Simulation summary

At the HSE06 level, F on Se's site in free-standing monolayer GaSe (remark: not checked against measurements) shows a neutral-state formation energy with gaseous F2 and solid selenium as the reference phases of -0.64 eV.
At the HSE06 level, Hf_W–V_S complex in free-standing monolayer 2H-WS2 (remark: not checked against measurements) shows a formation energy when neutral (from hcp Hf, bcc W and α-S) of 2.56 eV.
At the HSE06 level, a lone Ge adatom on free-standing phosphorene-like (puckered) monolayer GeSe (remark: the same atoms are lower as another defect; not checked against measurements) shows a formation energy when neutral (from diamond-structure Ge) of 1.57 eV, a formation energy in charge state 0 with the chemical potentials at the Ge-rich limit of 1.57 eV and a formation energy in charge state 0 with the chemical potentials at the Se-rich limit of 1.93 eV.
According to rev-vdW-DF2, H_ad–Nb_Mo complex, free-standing 2H-phase MoS2 single layer (remark: the same atoms are lower as another defect; a lower bound, as the guest's own compounds aren't counted; not checked against measurements) has a defect formation energy (DFE) for charge state 0 (Mo-rich, Nb source: bcc Nb, H source: H2 gas) of -0.09 eV and a defect formation energy (DFE) for charge state 0 (S-rich, Nb source: bcc Nb, H source: H2 gas) of -2.77 eV.
According to rev-vdW-DF2, Sb substituting for Te in free-standing monolayer 2H-MoTe2 (remark: a lower bound, as the guest's own compounds aren't counted; not checked against measurements) has a neutral defect formation energy under Mo-rich conditions, with μ_Sb referenced to solid Sb of 0.97 eV and a neutral defect formation energy under Te-rich conditions, with μ_Sb referenced to solid Sb of 1.24 eV.
According to r2SCAN+rVV10, Se substituting for Pd in freestanding pentagonal-structured monolayer PdSe2 (remark: not checked against measurements) has a formation energy when neutral (from solid Se and fcc Pd) of 1.34 eV, a formation energy in charge state 0 with the chemical potentials at the Se-rich limit of 0.83 eV and a formation energy in charge state 0 with the chemical potentials at the Pd-rich limit of 1.59 eV.
According to r2SCAN+rVV10, As on S's site in free-standing monolayer 1T-SnS2 (remark: not checked against measurements) has a formation energy of the neutral defect relative to solid As and α-S of 2.29 eV.
At the r2SCAN+rVV10 level, La substituting for W in free-standing monolayer 2H-WSe2 (remark: a lower bound, as the guest's own compounds aren't counted; not checked against measurements) shows a formation energy when neutral (W-rich, with La from double-hcp La) of 0.92 eV and a formation energy when neutral (Se-rich, with La from double-hcp La) of -0.71 eV.